Simulation summary

Within PBEsol, WRu2Co in P4/mmm is found to have an elastic Debye temperature of 493.6 K.
Sr2TiIrO6 in I4/m was studied in PBEsol, where its elastic Debye temperature equals 514.6 K.
Cd2STe in R-3m was studied in LDA, where its elastic Debye temperature equals 239.4 K.
Within PET-MAD-S 1.6 (machine-learned potential), Ga4Al3N7 in R3m is found to have an elastic Debye temperature of 729.9 K.
Be3ZnS3Se in R3m was studied in r2SCAN, where its elastic Debye temperature equals 513.5 K.
BaSnZr2O6 in Pmm2 was studied in PBEsol, where its elastic Debye temperature equals 445.5 K.
CaSrSn2O6 in Fm-3m was studied in rigid-ion Morse (force field), where its elastic Debye temperature equals 562.0 K.
Within r2SCAN, HfWC in P3m1 is found to have an elastic Debye temperature of 406.4 K.
Within PET-OMat-S+D3(BJ) (machine-learned potential), Al4B3P7 in Cm is found to have an elastic Debye temperature of 670.6 K.
In4S5Se in C2 was studied in LDA, where its elastic Debye temperature equals 257.5 K.
CuAu-ordered Ga2PAs in P-4m2 was studied in PBE+rVV10L, where its elastic Debye temperature equals 370.4 K.
Within PBE, rock salt CrN in Fm-3m (remark: not the ground state) is found to have an elastic Debye temperature of 655.9 K.
bcc Fe in Im-3m was studied in AM05, where its elastic Debye temperature equals 502.7 K. In the lab, it shows a Debye temperature of 453 K (calorimetric, fitted to heat capacity curve).
Within MACE-MPA-0 (machine-learned potential), spinel MgGa2O4 in Fd-3m is found to have an elastic Debye temperature of 574.0 K.
CoPtGe2 in P2_1 was studied in LDA, where its elastic Debye temperature equals 226.2 K.
TiWO5 in Pmn2_1 was studied in PET-OMAD-S (machine-learned potential), where its elastic Debye temperature equals 426.6 K.